Task: estimate the PBEsol+DMFT result for PbRu2S6 (P-31m) (at 6 GPa).
Answer: largest lasting moment of a d shell in the paramagnet 0.000 μB and largest instantaneous moment of a d shell 1.356 μB

Task: estimate the PBEsol+DMFT result for Rh5Co3 (#123) (in the Co3Pt5 lattice).
Answer: largest lasting moment of a d shell in the paramagnet 1.146 μB, largest instantaneous moment of a d shell 1.806 μB and mass enhancement of the quasiparticles 2.205

Task: estimate the PBEsol+DMFT result for ZrTaCr2C4 (#10) (in the Cr2TaNbC4 lattice).
Answer: largest lasting moment of a d shell in the paramagnet 1.277 μB, largest instantaneous moment of a d shell 2.252 μB and mass enhancement of the quasiparticles 2.410

Q: What does PBEsol+DMFT give for Ni5Fe3 (#166) ((0001) in-plane biaxial strain of +0.8%)?
A: The largest lasting moment of a d shell in the paramagnet is 1.979 μB and the largest instantaneous moment of a d shell is 2.455 μB.

Q: What does PBEsol+DMFT give for CrZn12 (Im-3) (remark: not the ground state)?
A: The largest lasting moment of a d shell in the paramagnet is 2.114 μB and the largest instantaneous moment of a d shell is 2.778 μB.

Task: estimate the PBEsol+DMFT result for Co4RuSi5 (#65).
Answer: largest lasting moment of a d shell in the paramagnet 0.256 μB, largest instantaneous moment of a d shell 1.382 μB and mass enhancement of the quasiparticles 1.450

Q: What does PBEsol+DMFT give for TaMnBa2O6 (#225) (in the Ba2YbTaO6 lattice)?
A: The largest lasting moment of a d shell in the paramagnet is 3.973 μB and the largest instantaneous moment of a d shell is 4.044 μB.

Task: estimate the PBEsol+DMFT result for MnCo4AgSe8 (#216).
Answer: largest lasting moment of a d shell in the paramagnet 4.044 μB and largest instantaneous moment of a d shell 4.142 μB

Q: What does PBEsol+DMFT give for NiCo3Rh (#44)?
A: The largest lasting moment of a d shell in the paramagnet is 0.888 μB, the largest instantaneous moment of a d shell is 1.648 μB and the mass enhancement of the quasiparticles is 2.174.

Q: What does PBEsol+DMFT give for Pt7Mn (#65) (biaxially strained by +1.5% in the (001) plane, cell otherwise fixed)?
A: The largest lasting moment of a d shell in the paramagnet is 3.984 μB and the largest instantaneous moment of a d shell is 4.087 μB.

Task: estimate the PBEsol+DMFT result for TiIr4Ta3 (#123).
Answer: largest lasting moment of a d shell in the paramagnet 0.091 μB, largest instantaneous moment of a d shell 1.554 μB and mass enhancement of the quasiparticles 1.029

Q: What does PBEsol+DMFT give for Sn4VTe10 (#164) (uniaxial strain ∥ [11-20]: -2%)?
A: The largest lasting moment of a d shell in the paramagnet is 2.483 μB and the largest instantaneous moment of a d shell is 2.807 μB.